Simulation summary

With r2SCAN, we obtain for the (11-20) surface of ZnAlPS [R3m] (ending in ZnAlPS over ZnAlPS) an E_CBM − ESS (lowest unoccupied surface state) of 0.29 eV and a mean in-plane tensile surface stress of 0.4 N/m.